Q: What does r2SCAN molecular dynamics give for the recoil ejection of Ga(OH2) from the surface of initially bare amorphous InGaZnO4, then modified (added HCl: 12.0 per nm²) (kick along the outward normal to the group Ga(OH2) as a whole, which has 4 Ga-O bonds to the surface and whose Ga lies 6.90 Å below the highest atom, 1.16 nm² cell at 0 K, one trajectory after a recoil of 20.41 eV, the departing fragment being the kicked atoms with any ligands that hung on them, less any that have broken away) (remark: may be off, as the trajectory didn't conserve energy well; a learned potential made the glass)?
A: The fragment magnetic moment from atomic-sphere integration, t = 8 fs is 0.00 μB, the fragment magnetic moment from atomic-sphere integration, t = 16.69 fs is 0.00 μB, the fragment magnetic moment from atomic-sphere integration, t = 25.59 fs is 0.00 μB, the fragment magnetic moment from atomic-sphere integration, t = 36.77 fs is 0.00 μB, the fragment magnetic moment from atomic-sphere integration, t = 50.63 fs is 0.12 μB and the fragment magnetic moment from atomic-sphere integration, t = 63.56 fs is 0.00 μB.

Q: What does r2SCAN molecular dynamics give for the recoil ejection of Cl from the surface of (100) face of Si0.5Ge0.5, 2×1 reconstructed and covered with one hydrogen per dimer atom, after gaining 3.3 HCl units per square nanometer (kick along the outward normal to the Cl atom, which has 1 Cl-Si bond to the surface and is outermost, 1.22 nm² cell at 0 K, one trajectory after a recoil of 4.246 eV, the departing fragment being the kicked atoms with any ligands that hung on them, less any that have broken away)?
A: The fragment magnetic moment from atomic-sphere integration, t = 10.69 fs is 0.00 μB, the fragment magnetic moment from atomic-sphere integration, t = 23.46 fs is 0.00 μB, the fragment magnetic moment from atomic-sphere integration, t = 38.86 fs is 0.00 μB, the fragment magnetic moment from atomic-sphere integration, t = 78.46 fs is 0.07 μB and the fragment magnetic moment from atomic-sphere integration, t = 135.66 fs is 0.07 μB.

Q: What does r2SCAN molecular dynamics give for the recoil ejection of Hf from the surface of reconstructed clean m-HfO2(001) surface (kick 50° from the outward normal at a random open azimuth to the Hf atom, which has 5 Hf-O bonds to the surface and lies 0.92 Å below the highest atom, 1.06 nm² cell at 0 K, one trajectory after a recoil of 41.04 eV, the departing fragment being the kicked atoms with any ligands that hung on them, less any that have broken away) (remark: may be off, as the trajectory didn't conserve energy well)?
A: The fragment magnetic moment from atomic-sphere integration, t = 113.46 fs is 0.00 μB, the fragment magnetic moment from atomic-sphere integration, t = 140.83 fs is 0.00 μB, the fragment magnetic moment from atomic-sphere integration, t = 188.01 fs is 0.00 μB and the fragment magnetic moment from atomic-sphere integration, t = 240.77 fs is 0.00 μB.

Task: estimate the r2SCAN molecular dynamics result for the recoil ejection of AlF2 from the surface of reconstructed a-Al2O3 surface with OH, further modified with 5.4 HF per nm² (simulated at 0 K in a 1.11 nm² cell, one trajectory: AlF2 (2 Al-O and 1 Al-F bonds to the surface, Al 1.29 Å below the highest atom) kicked as a whole along the outward normal with 10.2 eV, the departing fragment being the kicked atoms plus any ligands held on them, less any that have broken away) (remark: may be off, as the trajectory didn't conserve energy well; a learned potential made the glass).
Answer: fragment magnetic moment from atomic-sphere integration, t = 10.3 fs 0.00 μB, fragment magnetic moment from atomic-sphere integration, t = 20.8 fs 0.00 μB, fragment magnetic moment from atomic-sphere integration, t = 32.8 fs 0.00 μB, fragment magnetic moment from atomic-sphere integration, t = 47.8 fs 0.00 μB, fragment magnetic moment from atomic-sphere integration, t = 65.8 fs 0.00 μB and fragment magnetic moment from atomic-sphere integration, t = 98.17 fs 0.00 μB